Calculated properties

Compound	Case	Theory	Remark	Net spin on the atom (in its Voronoi cell) [electrons]	Net s spin on the atom (in its PAW sphere) [electrons]	Net p spin on the atom (in its PAW sphere) [electrons]	Net d spin on the atom (in its PAW sphere) [electrons]
Si	O$_\text{i}$–Al$_\text{Si}$ pair, charge 0, spin 1/2, about Cs symmetry, nucleus: Si with 4 Si at 2.35 to 2.36 Å, 5.74 Å from the atom with the most spin	DFT-HSE06	this charge is never the stable one; probably depends on the cell's size; sensitive to the k-mesh	0.019	0.001	0.007	0.001